Computed values

reaction [Sb(OH)6]⁻ + H3PO4 ⇌ [Sb(H2PO4)(OH)5]⁻ + H2O in aqueous solution, ligand, in any protonation state: phosphate; ωB97M-V/SMD//B3LYP-D4 with 12 explicit outer waters plus a DLPNO-CCSD(T) correction found without them (remark: not checked against measurements, and ωB97M-V/SMD's mean absolute error on binding constants is 2.5 log units); logarithmic equilibrium constant log K at 25 °C: 2.0
monoclinic ZrO2 in P21/c, F on O's site next to interstitial F, charge -1, spin 1/2, on the O site with 3 Zr at a mean 2.09 Å, about C1 symmetry, nucleus: Zr with 6 O at 2.03 to 2.30 Å and 1 F at 2.34 Å, 3.42 Å from the atom with the most spin; PBEsol on HSE06 geometries (remark: not checked against measurements); ⁹¹Zr nuclear quadrupole coupling constant (NQCC): -41.0 MHz
Hf adatom at a close-packed Mo(110) step; r²SCAN+rVV10 (remark: this method missed its lab check on barriers; the slab's magnetism may be an artefact); activation energy for adatom hopping along the foot of the step: 0.513 eV; Ehrlich–Schwöbel barrier via hopping (saddle-point energy at the step minus that on the terrace): 1.567 eV; ES barrier for descent by exchange, E_saddle(step) − E_saddle(terrace): 0.991 eV
copper (Cu) in Fm-3m, no. 225, ordered S-for-Cu substitution (1 per 16 Cu sites), charge-neutral Cu15S supercell (Im-3m) under uniaxial tensile stress along [110]; r2SCAN; bond distance r_Cu–S (bond with the largest elongation, ε_tensile = 8.8%): 2.859 Å; bond distance r_Cu–S (bond with the largest elongation, ε_tensile = 10%): 2.894 Å
CH3CH(CH3)CH3* → CH3CH(CH2)CH3* + H*, Al/Cu-terminated θ-CuAl2(101); harmonic transition-state theory on RPBE//rev-vdW-DF2 (remark: the reactant is unbound in this method, so this means little); 200 °C forward rate constant, log10(k/s⁻¹): -5.4; 300 °C forward rate constant, log10(k/s⁻¹): -2.4; 400 °C forward rate constant, log10(k/s⁻¹): -0.2
Ru(dmpd)2 adsorbed on Ru(10-15) precovered with 5.9 CO per nm², 1.69 nm² cell, dmpd: 2,4-dimethylpentadienyl; RPBE//rev-vdW-DF2 (remark: the same calculation in rev-vdW-DF2 missed its lab check on clean surfaces); adsorption energy, with more negative values meaning stronger binding: 1.39 eV
single Fe atom adsorbed at the B step edge (triangular microfacet) of Ag(111); transition-state theory on RPBE with r²SCAN+rVV10's prefactor (remark: the same calculation in r2SCAN+rVV10 missed its lab check on barriers; the prefactor is assumed, and may be tenfold off; only a scale, as the barrier is under 3 kT); exchange-mediated step-descent rate per path, 25 °C: 1.3e+11 s⁻¹; exchange-mediated step-descent rate per path, 100 °C: 2.2e+11 s⁻¹; exchange-mediated step-descent rate per path, 250 °C: 4.3e+11 s⁻¹; exchange-mediated step-descent rate per path, 400 °C: 6.1e+11 s⁻¹
gaseous SeCl(NiPr2), name: chloro(diisopropylamido)selenium; binary-encounter-Bethe (BEB) theory on G0W0 levels//ωB97X-D3(BJ) (remark: this method missed its lab check); total electron ionization (EI) cross-section maximum: 27.8 Å²